Computed values

At the one-shot HSE06 on r²SCAN+rVV10 orbitals and geometries level, a freestanding (001)-oriented tetragonal Hf0.5Zr0.5O2 (P42/nmc) thin film with a thickness of 4 cation layers (Miller indices referred to a 3.6 × 3.6 × 5.2 Å cell, alternating Hf and Zr planes, 2 O each replaced by 2 F per surface per 26 Å² cell) (remark: not checked against measurements) shows a total energy of the corresponding bulk phase relative to the bulk m-phase (P21/c) of 125.5 meV per cation. According to HSE06 on r²SCAN+rVV10 geometries, a freestanding (112)-oriented tetragonal HfO2 (P42/nmc) thin film with a thickness of 8 cation layers (orientation given for a 3.6 × 3.6 × 5.2 Å bulk cell, top and bottom each with 1 × (O exchanged for 2 F) per 36 Å²) (remark: not checked against measurements) has a total energy of the corresponding bulk phase relative to the bulk m-phase (P21/c) of 154.7 meV per cation. At the LDA on r²SCAN+rVV10 geometries level, a freestanding (001)-oriented tetragonal ZrO2 (P42/nmc) thin film with a thickness of 6 cation layers (planes indexed using lattice constants 3.6, 3.6, 5.2 Å, after adsorption of 4 H2O on each face of the 26 Å² cell) (remark: not checked against measurements) shows a total energy of the corresponding bulk phase relative to the bulk m-phase (P21/c) of 54.7 meV per cation.